Computed values

At the r2SCAN level, a Ga atom (bonded to 4 O; 3.84 Å from the defect) at an O vacancy (charge 0; the missing O was bonded to 1 In and 2 Ga; nearest metals Ga at 1.7 Å, Ga at 1.7 Å, In at 2.5 Å, In at 2.9 Å and Ga at 3.2 Å) in amorphous InGaO_x (In/Ga = 1/1) (remark: not checked against measurements; a learned potential made the glass; with the core hole its sign may differ) shows a Ga 1s BE shift (initial state only) vs. mean Ga BE of the defect-free film of 0.21 eV and an initial-state Ga 1s core-level binding energy shift relative to the same atom in the defect-free structure of -0.24 eV.

At the r2SCAN level, a Ga atom (bonded to 4 O; 2.93 Å from the defect) at interstitial H (charge +1; as a hydroxyl; nearest metals Ga at 2.4 Å, Zn at 2.5 Å, Zn at 2.7 Å, Zn at 2.8 Å and Ga at 2.9 Å) in amorphous InGaZnO4 (remark: not checked against measurements; a learned potential made the glass; includes a lasting rearrangement of the glass; without the cell's charged background, about 0.2 eV higher per unit of positive charge; with the core hole its sign may differ) shows a Ga 1s BE shift (initial state only) vs. mean Ga BE of the defect-free film of -0.33 eV and an initial-state Ga 1s core-level binding energy shift relative to the same atom in the defect-free structure of -0.07 eV.